Computed values

the gas-phase reaction RuH2(PF3)4 → RuH(PF3)4 + H was studied in a collision-limit estimate on ωB97M-V//PBE0-D3(BJ) with Lindemann falloff (remark: not checked against measurements), where its decadic logarithm of the maximum rate coefficient in s⁻¹ at 300 °C in 100 Pa of N2 equals -12.7.
Within a collision-limit estimate on CCSD(T)//PBE0-D3(BJ) with Lindemann falloff, the gas-phase reaction Al(N(CH3)2)2(dmap) → Al(N(CH3)2)2 + dmap (dmap: 1-dimethylamino-2-propoxide) (remark: not checked against measurements) is found to have a decadic logarithm of the maximum rate coefficient in s⁻¹ at 300 °C in 100 Pa of N2 of -31.3.
the gas-phase reaction CH3C(O)CHO → OCHCO + CH3 was studied in a collision-limit estimate on ωB97M-V//PBE0-D3(BJ) with Lindemann falloff (remark: not checked against measurements), where its decadic logarithm of the maximum rate coefficient in s⁻¹ at 300 °C in 100 Pa of N2 equals -12.7.
Within a collision-limit estimate on PBE0-D3(BJ) with Lindemann falloff, the gas-phase reaction Zn(C2H5)(hfac) → Zn(hfac) + C2H5 (hfac: hexafluoroacetylacetonate) (remark: not checked against measurements) is found to have a decadic logarithm of the maximum rate coefficient in s⁻¹ at 300 °C in 100 Pa of N2 of -5.3.